* Mn5Fe (space group Cm), +0.8% biaxial strain in the (100) plane: r2SCAN meta-GGA longest Mn bond length in the first coordination shell 2.482 Å, εzz (z normal to the (100) plane) -0.676 %
* MnFe5CoGe (space group P2/m), +3% biaxial strain in the (100) plane: r2SCAN meta-GGA longest Mn bond length in the first coordination shell 2.980 Å, εzz (z normal to the (100) plane) -1.201 %
* Mn2Co3Si (space group Cmmm), +3% biaxial strain in the (001) plane: DFT (PBEsol) longest Mn bond length in the first coordination shell 2.880 Å, εzz (z normal to the (001) plane) -2.990 %
* TaMnIr2 (space group Pmmm), -0.75% biaxial strain in the (001) plane: DFT (PBEsol) (remark: not the ground state) longest Mn bond length in the first coordination shell 2.748 Å, εzz (z normal to the (001) plane) 0.849 %